Ta₂Rh₅Ga (Pbam) | r²SCAN | interband imaginary permittivity ε″ at 3 eV 33 | interband imaginary permittivity ε″ at 5 eV 11
AgCrSnSe₂S₂ (Imm2) | r²SCAN | EFG tensor eigenvalue Vzz for Cr -0.59 ×10²¹ V/m² | asymmetry parameter of the electric field gradient at Cr 0.24 | magnitude of the Cr quadrupole coupling constant 2.15 MHz | highest-frequency Cr NQR line 1.09 MHz | EFG tensor eigenvalue Vzz for Sn -3.51 ×10²¹ V/m² | asymmetry parameter of the electric field gradient at Sn 0.30
C4H18B2P2 (P21/c) | r²SCAN + spin-orbit coupling | valence-band spin splitting 0.00 meV | coefficient α of the SOC-induced valence-band spin splitting 0.00 eV Å | magnitude of the conduction-band spin splitting 0.00 meV | k-linear conduction-band spin-splitting coefficient 0.00 eV Å
Rb₄NaCr₃Br₁₂ (Im-3m) | r²SCAN+U+rVV10 | distance between the nearest chromium and bromine atoms 2.49 Å | distance between the nearest sodium and bromine atoms 2.80 Å | distance between the nearest rubidium and bromine atoms 3.74 Å
Ag3PdCl8 (R-3m) | r²SCAN+rVV10 | E_f -0.60 eV/atom
SrInSn₂ (P4/mmm) | r²SCAN | DOS at the Fermi level 0.45 per eV per atom
Cu(BF₄)F (C2/c) | r²SCAN+U | 3d-projected electron count per Cu site in the occupied bands 9.1 | DOS-weighted average of E − E_VBM over occupied Cu 3d states -2.26 eV | 2p-projected electron count per B site in the occupied bands 0.8 | DOS-weighted average of E − E_VBM over occupied B 2p states -5.48 eV | 2p-projected electron count per F site in the occupied bands 5.6 | DOS-weighted average of E − E_VBM over occupied F 2p states -3.00 eV
Ca3Cu2Br8 (C2/m) | r²SCAN+rVV10 | distance between the nearest copper and bromine atoms 2.39 Å | distance between the nearest calcium and bromine atoms 2.87 Å
orthorhombic MnNiSi | r²SCAN | net magnetization 0.99 T | spin polarization P at the Fermi energy -10 % [expt.: saturation moment per atom = 0.773 μB (300 K, at 20 kOe)]
Y₂MgPt₄Al₃ (P-4m2) | r²SCAN | atomic volume 18.5 Å³/atom
Ba3CrNb2O9 (P-3m1) | r²SCAN+U | calculated bandgap energy 0.00 eV
Mo₄O₄(PO₄)₅ (Cc) | r²SCAN+U shifted to the HSE06 gap | refractive index at 589 nm in a direction 19° from the a axis 2.01 | refractive index along the b axis at 589 nm 2.07 | n(589 nm) at 49° from c 2.14